DFT results

* AlH(CH3)* on Al/Ir-terminated IrAl(110) precovered with 7.8 CH3/nm², 1.02 nm² of surface per periodic cell: rev-vdW-DF2 (remark: the surface itself rearranges; the layer rearranges into a higher form than its reference, and a lower one may exist) shortest bond from adsorbate Al to surface Ir 2.38 Å, shortest bond from adsorbate Al to surface Al 2.91 Å, shortest bond from adsorbate H to surface Ir 1.64 Å, Al-C bond length within the adsorbate 1.96 Å, C-H bond length within the adsorbate 1.10 Å, Al-H bond length within the adsorbate 1.99 Å